Compound, System, Functional, Remark, Result
"2×1-reconstructed Si(001) with rebonded SB steps, otherwise H-terminated", "reaction SiH3CH3(g) → SiH2CH3* + H* (dissociative adsorption) at the two atoms of the upper terrace's last dimer (bare Si and bare Si), in-plane supercell area 4.73 nm²", transition-state theory on HSE06-D3(BJ)//r2SCAN+rVV10 with a ωB97M-V cluster correction, r2SCAN+rVV10 missed its lab check on barriers, log10 of the rate constant in s⁻¹ from the adsorbed state at 800 °C 10.8; log10 of the rate constant in s⁻¹ from the adsorbed state at 1000 °C 11.0
"P42/nmc tetragonal Hf0.5Zr0.5O2, Gd on 18.8% of cation sites, compensating O vacancies on 4.69% of O sites", "cell and ions relaxed to zero stress, single Hf13Zr13Gd6O61 SQS cell", r2SCAN+rVV10, "not checked against measurements; the tetragonal cell is distorted, and is tetragonal only on average; nearer to cubic than to tetragonal", BH 207 GPa; shear modulus (Voigt–Reuss–Hill average) 86 GPa
(10-14) facet of MgCl2, "reaction Mg* + TMEDA(g) → Mg(TMEDA)* (TMEDA = tetramethylethylenediamine) at a top Mg atom (originally bonded to 5 Cl), 1.56 nm² slab cell", r2SCAN+rVV10, not checked against measurements, energy of reaction for ligand uptake -1.63 eV
β-Ga2O3 (C2/m) with substitutional Hf_Ga at a concentration of 1.6×10²¹ cm⁻³ (4.17% of Ga sites), "periodic supercell, dopant charge state q = 0, site next to 6 O, undoped r2SCAN cell parameters, site point group m, SOC not included", LAK on r2SCAN geometries, not checked against measurements, centroid of the Hf d resonance in the conduction band with respect to the VBM 6.12 eV; Hf d-band minimum in the conduction band (relative to EV) 5.53 eV; E_top − E_VBM for the Hf d level in the conduction band 6.63 eV; fractional occupancy f of the Hf d resonance in the conduction band 0.0 %; projection of the conduction-band Hf d level onto the Hf atom 56 %
interstitial O at the (211) twin boundary in θ-CuAl2, 2.71 solute atoms/nm², DFT (r2SCAN), may include another fault beside the boundary, "d_min(O-Al) 1.84 Å; grain boundary expansion relative to the clean boundary, measured along the boundary normal 0.07 Å"
gaseous ZnEt, name: ethylzinc, ωB97X-D3(BJ), -, ZPVE 1.735 eV; ω_min (harmonic) 188 cm⁻¹; harmonic wavenumber of the highest-frequency mode 3124 cm⁻¹
low-density amorphous InGaZnO4 (5.24 g/cm³), "O atom (bonded to 1 In, 2 Ga and 1 Zn at 1.89 to 2.31 Å), quenched structure 5, no defects", DFT (r2SCAN), such values missed their lab check; a learned potential made the glass, ¹⁷O C_Q 2.71 MHz; η (EFG) 0.13
(0001) face of beta-Si3N4 bearing 6.0 NH2 and 6.0 NH species per square nanometre, "C atom (in C4H10Al; bonded to 2 H, C and Al; one of 2 alike) of the adsorbed product of the step N-H* + AlEt3 → N-AlEt2* + C2H6, surface coverage 0.67 nm⁻²", HSE06 ΔSCF on r2SCAN+rVV10 geometries, not checked against measurements; the product may have lower forms, "C 1s BE shift from C bound to 2 H, C and Al in gas-phase TEAl -2.55 eV"